First-principles data

Nb5Si3 (pentaniobium trisilicide) (I4/mcm), compare: mixture
functional: DFT (LDA)
calculated LDA band gap: 0.00 eV
measured: band gap 0 eV (metallic, no gap)

YScAl2O6 (C2/c)
functional: DFT (r2SCAN)
cell volume per atom: 11.7 Å³ per atom

Lu2MgSnO6 (P2_1/c)
functional: PBE0
net magnetic moment μ: 0.00 Bohr magnetons per atom

CrZn3P4 (P-1)
functional: r2SCAN+rVV10
density ρ: 4.62 g/cm^3
cohesive energy (E_coh): 3.08 eV/atom
total DOS at the Fermi energy: 0.207 per eV per atom